Computed values

PtAl2 (platinum dialuminide) (No. 225), C1 (fluorite) structure, fully relaxed tensile deformation in the [110] direction / r2SCAN (remark: this method missed its lab check; in r2SCAN an instability sets in before the peak) / ideal strength normalized by Young's modulus: 0.204
reaction of H2O with SiF2(OH)(SiH3) in water to give SiF2(OH)2 and SiH4, in pure water, 1 M undissociated molecules, continuum solvation only / ωB97M-V/SMD//B3LYP-D4 (remark: checked against only a few measurements) / ΔG at 25 °C: -124.3 kJ/mol / ΔE_rxn (electronic): -110.1 kJ/mol